First-principles data

We ran DFT-PBEsol on interstitial H in β-Si3N4 (P63/m) (charge +1) and found that its 4th to 6th shortest H–Si interatomic distance is 2.43 Å, its radial spring constant between hydrogen and the 4th to 6th closest silicon atoms is 2.3 eV/Å², its 3rd to 5th shortest H–N interatomic distance is 2.47 Å and its H–N stretching force constant for the 3rd to 5th nearest N atoms is -0.2 eV/Å².
When H on C's site in 4H-SiC (P63mc) (4H polytype, quasi-cubic (k) C site, charge +1, H relaxed off the site) is calculated with DFT-HSE06 (remark: from a small supercell, whose images affect the defect strongly), the distance r(H–Si) to the nearest Si (counting atoms neighbouring H or its initial position) is 1.57 Å, the distance r(H–Si) to the 2nd nearest of the Si atoms adjacent to H or to its site before relaxation is 1.72 Å, the hydrogen–carbon separation (2 closest C atoms neighbouring H or its initial position) is 2.47 Å and the hydrogen–silicon separation for the 3rd to 4th closest Si atoms in the combined coordination environment of H and its starting site is 2.64 Å.